DFT results

HSE06 run on Al4SiO8 [C2/m] finished: calculated minimum direct energy gap = 6.68 eV [expt.: Al4SiO8 (mullite, Pbam): band gap = 7.7 eV (single crystal, 2:1-mullite)]
HSE06 run on wurtzite MgS [P63mc] finished: calculated minimum direct energy gap = 4.56 eV
r2SCAN run on Bi2O6S (310) surface [C2/c] finished: surface energy per unit area = 0.50 J m⁻²
r2SCAN run on Mg3NSc2 [P-3m1] finished: ρ_calc = 2.52 g/cm^3, signed distance to the hull of all other phases (positive above) = 38 meV per atom, cohesive energy = 3.71 eV per atom, density of states at the Fermi level = 0.68 per eV per atom
r²SCAN, of the electrons alone, at long wavelengths run on Br3H3Si8 [P63] finished: birefringence Δn = 0.240, optical index n = 2.371
r2SCAN run on InGa3BiSb3 [R3m] finished: ρ_calc = 5.98 g/cm^3, signed distance to the hull of all other phases (positive above) = 28 meV per atom, cohesive energy = 2.77 eV per atom, density of states at the Fermi level = 0.00 per eV per atom
r2SCAN run on F2Na3 (01-15) surface [R-3m] finished: work function = 2.19 eV
r2SCAN run on RuSb3Zr5 (10-10) surface [P63/mcm] finished: work function = 3.95 eV
r2SCAN run on HfN4OTa2 [Cmcm] finished: ρ_calc = 9.53 g/cm^3, signed distance to the hull of all other phases (positive above) = 38 meV per atom, cohesive energy = 7.34 eV per atom
r²SCAN+rVV10 run on Al2AsGeK [P3m1] finished: enthalpy of formation = -0.43 eV per atom
r2SCAN run on Cd2Mn [Immm] finished: total magnetic moment per atom = 0.00 μB per atom
r2SCAN run on Hf4S2Se3Te3 [P3m1] finished: enthalpy of formation = -1.41 eV per atom
derived from AMSET without the carriers' screening of phonons (r²SCAN's bands fitted to HSE06's, with spin-orbit coupling), and from the phonons' Boltzmann equation (r²SCAN) run on Co4Ge3Sn3Te6 [R-3], temperature: 300 finished: peak n-type ZT at 300 K with the calculated lattice thermal conductivity = 0.30
r²SCAN, intrinsic part, bands filled at 300 K run on AlGe5Pa2 [P4/mmm] finished: intrinsic spin Hall conductivity calculated with r²SCAN = -526 ħ/e S/cm, collinear spin Hall conductivity from r2SCAN with spins parallel to the spin current = 51 ħ/e S/cm
Boltzmann equation in PET-MAD, on a structure that the potential relaxed and DFT didn't run on Bi4CuIr7Se9SnTe2 [P1], temperature: 300 finished: average phonon thermal conductivity at 300 K from Boltzmann transport with an ML potential = 2.71 W m-1 K-1, maximum directional lattice thermal conductivity κ_lat at T = 300 K (BTE with MLIP force constants) = 2.98 W m-1 K-1, min. principal κL (300 K, BTE, MLIP) = 2.44 W m-1 K-1, lattice thermal conductivity anisotropy ratio κ_max/κ_min at 300 K (BTE, machine-learned potential) = 1.22, Tr(κL)/3 of the isotope-pure crystal at 300 K from the phonon Boltzmann equation with an ML interatomic potential = 2.73 W m-1 K-1, mean relative phonon linewidth at 300 K (BTE, machine-learning potential) = 1.53 %
r2SCAN run on HfO4Ti [C2/c] finished: ρ_calc = 7.66 g/cm^3, cohesive energy = 7.29 eV per atom [expt.: HfO4Ti (Pbcn): density = 7.21 g/cm³]
r2SCAN run on C5MgSi5 [P3m1] finished: total magnetic moment per atom = 0.00 μB per atom
r2SCAN run on Y2Mg17 [R-3m] finished: total magnetic moment per atom = 0.00 μB per atom
HSE06 run on CdKP3 [P212121] finished: calculated minimum direct energy gap = 1.83 eV
r²SCAN+rVV10 run on zinc-blende AsGa (100) surface [F-43m] finished: surface energy per unit area = 1.11 J m⁻² [expt.: AsGa (zinc-blende, F-43m): surface energy = 0.86 J/m² ((110) face)]
r²SCAN+rVV10 run on AgCuGeHgSe4 [I-4] finished: compression modulus = 61 GPa
HSE06, of the electrons alone, at long wavelengths run on La3LiO9Ti2 [P21/c] finished: optical index n = 2.144, birefringence Δn = 0.042
r2SCAN run on GeMgMn [P4/nmm] finished: shear elastic modulus = 45 GPa, Young's modulus (Y) = 111 GPa
HSE06 run on Sn3Ge5Si2O20 [P2] finished: calculated band gap Eg = 3.89 eV